{"formula": "bare α-Al2O3(0001)", "case": "ordered monolayer of the thiol C6HF5S (R-SH → RS* + H*, R = pentafluorophenyl, H* on a surface anion)", "xc": "BEEF-vdW on rev-vdW-DF2 geometries", "remark": "this kind of calculation missed its lab check; at one density or more, a surface atom has sunk, which raises the work function, and another form may be as low", "most favourable monolayer density in terms of energy per molecule (of 2.04, 2.56 and 3.41) [molecules/nm²]": 2.04}
{"formula": "bare TiN(100)", "case": "ordered monolayer of the thiol C10H5F17S (R-SH → RS* + ½ H2, R = 1H,1H,2H,2H-perfluorodecyl)", "xc": "r²SCAN+rVV10 on rev-vdW-DF2 geometries", "remark": "this kind of calculation missed its lab check", "most favourable monolayer density in terms of energy per molecule (of 2.8, 3.2 and 3.74) [molecules/nm²]": 3.20}
{"formula": "unmodified Cu2O (111) surface", "case": "ordered monolayer of the carboxylic acid C11H5F17O2 (R-COOH → RCOO* + H*, R = 1H,1H,2H,2H-perfluorodecyl, H* on a surface anion)", "xc": "rev-vdW-DF2", "remark": "this kind of calculation missed its lab check; a non-stoichiometric surface may be more stable; at one density or more, includes a rearrangement of the surface; at one density or more, protons moved, so the layer isn't quite the equation's product; at one density or more, the reference surface relaxed to a lower form", "most favourable monolayer density in terms of energy per molecule (of 1.61, 2.15 and 3.23) [molecules/nm²]": 3.23}
{"formula": "bare Co(0001)", "case": "ordered monolayer of the alkyne C10H18 (R-C≡CH → RCC* + ½ H2, R = octyl)", "xc": "rev-vdW-DF2", "remark": "this kind of calculation missed its lab check", "most favourable monolayer density in terms of energy per molecule (of 3.81, 4.76 and 5.44) [molecules/nm²]": 4.76}
{"formula": "bare Ru(0001) substrate", "case": "ordered monolayer of the thiol C11H24S (R-SH → RS* + ½ H2, R = undecyl)", "xc": "rev-vdW-DF2", "remark": "this kind of calculation missed its lab check", "most favourable monolayer density in terms of energy per molecule (of 3.97, 4.54 and 5.29) [molecules/nm²]": 3.97}
{"formula": "bare Cu(100)", "case": "ordered monolayer of the phosphonic acid C8H19O3P (R-PO(OH)2 → RPO3* + H2, R = octyl)", "xc": "BEEF-vdW on rev-vdW-DF2 geometries", "remark": "this kind of calculation missed its lab check", "most favourable monolayer density in terms of energy per molecule (of 3.94, 4.51 and 5.26) [molecules/nm²]": 3.94}
{"formula": "bare Pt(111)", "case": "ordered monolayer of the thiol C12H26S (R-SH → RS* + ½ H2, R = dodecyl)", "xc": "BEEF-vdW on rev-vdW-DF2 geometries", "remark": "this kind of calculation missed its lab check", "most favourable monolayer density in terms of energy per molecule (of 3.75, 4.28 and 5) [molecules/nm²]": 3.75}
{"formula": "bare anatase TiO2(101)", "case": "ordered monolayer of the alcohol C18H38O (R-OH → RO* + H*, R = octadecyl, H* on a surface anion)", "xc": "rev-vdW-DF2", "remark": "this kind of calculation missed its lab check; at one density or more, protons moved, so the layer isn't quite the equation's product", "most favourable monolayer density in terms of energy per molecule (of 2.58, 3.45 and 5.17) [molecules/nm²]": 5.17}
{"formula": "bare m-WO3(001) surface", "case": "ordered monolayer of the thiol C12H10S (R-SH → RS* + H*, R = biphenyl-4-yl, H* on a surface anion)", "xc": "rev-vdW-DF2", "remark": "this kind of calculation missed its lab check; at one density or more, protons moved, so the layer isn't quite the equation's product", "surface density that minimises the energy per molecule, of the two values 1.84 and 3.69 [molecules/nm²]": 3.69}
{"formula": "bare Au(111) substrate", "case": "ordered monolayer of the thiol C18H38S (R-SH → RS* + ½ H2, R = octadecyl)", "xc": "rev-vdW-DF2", "remark": "this kind of calculation missed its lab check; without the metal adatoms that real thiolates bind; without the herringbone reconstruction", "most favourable monolayer density in terms of energy per molecule (of 3.92, 4.58 and 5.49) [molecules/nm²]": 3.92}
{"formula": "bare m-HfO2(001) surface", "case": "ordered monolayer of the carboxylic acid C9H18O2 (R-COOH → RCOO* + H*, R = octyl, H* on a surface anion)", "xc": "rev-vdW-DF2", "remark": "this kind of calculation missed its lab check; at one density or more, includes a rearrangement of the surface", "surface density that minimises the energy per molecule, of the two values 2.53 and 3.79 [molecules/nm²]": 2.53}
{"formula": "bare m-ZrO2(-111) surface", "case": "ordered monolayer of the phosphonic acid C8H19O3P (R-PO(OH)2 → RPO3H* + H*, R = octyl, H* on a surface anion)", "xc": "BEEF-vdW on rev-vdW-DF2 geometries", "remark": "this kind of calculation missed its lab check; at one density or more, a proton has passed between the heads, so the equation gives their average form; at one density or more, protons moved, so the layer isn't quite the equation's product", "surface density that minimises the energy per molecule, of the two values 2.25 and 4.51 [molecules/nm²]": 2.25}
{"formula": "bare Mo(110)", "case": "ordered monolayer of the carboxylic acid C13H26O2 (R-COOH → RCOO* + ½ H2, R = dodecyl)", "xc": "rev-vdW-DF2", "remark": "this kind of calculation missed its lab check; at one density or more, a carboxylate has bent over, and binds through its carbon too", "most favourable monolayer density in terms of energy per molecule (of 3.58, 4.09 and 4.77) [molecules/nm²]": 3.58}
{"formula": "bare Ta(110) substrate", "case": "ordered monolayer of the thiol C2H6S (R-SH → RS* + ½ H2, R = ethyl)", "xc": "BEEF-vdW on rev-vdW-DF2 geometries", "remark": "this kind of calculation missed its lab check", "most favourable monolayer density in terms of energy per molecule (of 3.72, 4.35 and 5.21) [molecules/nm²]": 3.72}
{"formula": "bare W(110) substrate", "case": "ordered monolayer of the carboxylic acid C13H10O2 (R-COOH → RCOO* + ½ H2, R = biphenyl-4-yl)", "xc": "optB88-vdW on rev-vdW-DF2 geometries", "remark": "this kind of calculation missed its lab check; at one density or more, a carboxylate has bent over, and binds through its carbon too", "most favourable monolayer density in terms of energy per molecule (of 3.54, 4.04 and 4.72) [molecules/nm²]": 4.72}
{"formula": "bare rutile SnO2(110)", "case": "ordered monolayer of the thiol C18H38S (R-SH → RS* + H*, R = octadecyl, H* on a surface anion)", "xc": "BEEF-vdW on rev-vdW-DF2 geometries", "remark": "this kind of calculation missed its lab check; sensitive to the slab's thickness; at one density or more, the slab's gap closes, so charge may pass between its sides", "most favourable monolayer density in terms of energy per molecule (of 2.33, 3.11 and 4.66) [molecules/nm²]": 2.33}